We ran ωB97X-D3(BJ) on the transition state of the gas-phase protolysis HfI4 + CH3CH2OH → Hf(CH3CH2O)I3 + HI (singlet path) and found that its d(Hf–I) of the breaking bond is 3.10 Å, its Hf-I Mayer bond order (breaking bond) is 0.40, its d(H–O) of the breaking bond is 1.50 Å, its H-O Mayer bond order (breaking bond) is 0.15, its Hf-O distance (forming bond) is 1.98 Å and its Mayer bond order of the incipient Hf···O bond is 0.90.